Computed values

We ran r²SCAN+rVV10 on the reaction OH* + ethanedithiol → C2H5S2* + H2O (ethanedithiol = 1,2-ethanedithiol) on amorphous SiO2 with 4.1 OH per nm² (1.45 nm² cell) (remark: one patch of a glass that a learned potential made; the slab has a lower form) and found that its product-state length of the newly formed Si–S bond is 2.11 Å.
We ran r²SCAN + T-matrix and Boltzmann transport on Sn on Hf's site in monoclinic HfO2 in P21/c (neutral, 1e20 defects/cm³) (remark: this method missed its lab check; the host's anharmonic force constants fit less well than usual) and found that its defect contribution to the mean phonon scattering rate at 1.5 THz is 1.4 ns⁻¹, its defect contribution to the mean phonon scattering rate at 2 THz is 4.8 ns⁻¹, its defect contribution to the mean phonon scattering rate at 3 THz is 13 ns⁻¹, its defect contribution to the mean phonon scattering rate at 4 THz is 21 ns⁻¹, its defect contribution to the mean phonon scattering rate at 6 THz is 24 ns⁻¹ and its defect contribution to the mean phonon scattering rate at 8 THz is 34 ns⁻¹.
When an I atom (bonded to Si of the surface) of reacted TiI4 (split into I3Ti (on Si) and I (on Si)) on clean Si(100)-p(2×2) with buckled dimers (adsorbed at an areal density of 0.85/nm²) is calculated with r²SCAN+rVV10 (remark: other products may be lower), the d(I–Si_surf) is 2.50 Å and the height z (z = 0 at the top heavy atom of the adsorbate-free surface) is 1.9 Å.
We ran rev-vdW-DF2 on SiH3-covered Si/Ti-terminated C54-TiSi2(131) (a < b < c setting) (supercell area of 1.11 nm²) (remark: not checked against measurements) and found that its average formation energy per adsorbate with respect to SiH4 and H2 gases, 6.3 adsorbates/nm² is -0.81 eV and its average formation energy per adsorbate with respect to SiH4 and H2 gases, 8.1 adsorbates/nm² is -0.47 eV.
We ran HSE06 on hcp Sr in P63/mmc (r2SCAN structure) and found that its ρ₀λ product along a (constant mean free path approximation) is 35.5 ×10⁻¹⁶ Ω m², its product of bulk resistivity and electron mean free path for current along c, with constant mean free path is 19.6 ×10⁻¹⁶ Ω m² and its resistivity × mean free path (constant MFP, based on direction-averaged conductivity) is 27.9 ×10⁻¹⁶ Ω m².
When an antiparallel bilayer of SnSe2 sliding from AbC AcB to AbC BaC stacking (at +2% biaxial strain, sites lettered from the bottom, anions in capitals) is calculated with rev-vdW-DF2 (remark: the same calculation in r2SCAN+rVV10 missed its lab check; sensitive to the choice of valence shells), the width of a shear domain wall in the Frenkel–Kontorova model is 2.63 nm.
When an R-type MoSe2/WSe2 heterobilayer (MoSe2 on top) with AbA CaC stacking (site letters run upward, cations lowercase and anions uppercase, layers constrained to equal in-plane lattice constants) is calculated with RPA@PBEsol on r²SCAN+rVV10 geometries (remark: not checked against measurements; sensitive to the layer spacing, which this method didn't relax), the total energy referenced to the AbA BcB-stacked structure is 1.37 meV per unit cell.
We ran ωB97X-D3(BJ) on the reactant complex of the gas-phase abstraction Ru(PhEt)(chd) + CH3 → Ru(cyclo[C(CH2CH2)CHCHCHCHCH])(chd) + CH4 (doublet; PhEt: ethylbenzene, chd: 1,3-cyclohexadiene) and found that its entropy relative to the separated reactants at 298 K and 1 bar is -95.1 J/(mol K), its Hirshfeld charge of the first reactant fragment is -0.02 e and its total spin population on the atoms of the first reactant is 0.04.
When gaseous CoCl(CO)3 (name: tricarbonylchlorocobalt) is calculated with ωB97M-V//ωB97X-D3(BJ) (remark: not checked against measurements; a ground state's spin is unsure), the vertical IE is 8.83 eV, the AIE is 8.23 eV and the adiabatic electron affinity EA_ad is 1.68 eV.
When an O atom (bonded to 2 In and 2 Zn at 1.94 to 2.28 Å) in amorphous In-Ga-Zn oxide (In:Ga:Zn = 4:2:3) (defect-free, quenched sample 1) is calculated with r²SCAN (remark: such values missed their lab check; a learned potential made the glass), the ¹⁷O quadrupole coupling constant (C_Q) is 1.75 MHz and the η (EFG) is 0.27.
We ran r²SCAN+rVV10 on an unsupported w-AlN(0001) film (P6_3mc, 7 cation layers) (2×2 supercell, 3 OH⁻ adsorbed on the positive surface and as many H⁺ on the negative surface per 33 Å² cell) (remark: not checked against measurements) and found that its Δd_1,2/d_bulk (cation layers counted from the positive-polarization face) is 8.6 %, its Δd_2,3/d_bulk (cation layers counted from the positive-polarization face) is 0.3 %, its Δd_3,4/d_bulk (cation layers counted from the positive-polarization face) is 0.5 %, its Δd_4,5/d_bulk (cation layers counted from the positive-polarization face) is 0.5 %, its Δd_5,6/d_bulk (cation layers counted from the positive-polarization face) is 0.5 % and its Δd_6,7/d_bulk (cation layers counted from the positive-polarization face) is 0.6 %.
We ran scalar-relativistic r²SCAN on an isolated neutral Be–Zn atom pair (spin-polarized (unrestricted), lowest state found) and found that its ⟨S**2⟩ at r = 0.35 Å is 2.01, its ⟨S**2⟩ at r = 0.4 Å is 2.01, its ⟨S**2⟩ at r = 0.45 Å is 2.01, its ⟨S**2⟩ at r = 0.5 Å is 2.01, its ⟨S**2⟩ at r = 0.6 Å is 2.02 and its ⟨S**2⟩ at r = 0.7 Å is 2.02.